Computed values

Q: What does r²SCAN give for CaC2-type LuC2 in I4/mmm?
A: The volume is 13 Å³/atom.

Task: estimate the LDA result for GaAl₃PAs₃ in Pm.
Answer: formation energy -0.5 eV/atom

Task: estimate the PBE result for a nanosheet of Sb₂SeTe₂ (biaxial in-plane strain ε = +0.5%) (remark: without LO-TO splitting).
Answer: highest zone-center phonon frequency 176 cm-1

Task: estimate the HSE06 result for copper(II) bromide in P-3m1.
Answer: net magnetic moment 0.3 μB/atom